Computed values

HSE06 gives a substitutional Sc impurity at the Si site paired with a substitutional vanadium impurity at the Si site in 4H-SiC [P6_3mc, no. 186] (4H polytype, charge +1, spin 1/2, on the quasi-cubic site of Si and the quasi-cubic site of Si, about C1 symmetry, nucleus: Sc with 5 C at 2.08 to 2.94 Å, part of the defect, 2.17 Å from the atom with the most spin) (remark: not checked against measurements) a ⁴⁵Sc quadrupolar coupling constant C_Q of -14.1 MHz and an asymmetry parameter of the electric-field-gradient (EFG) tensor of 0.53.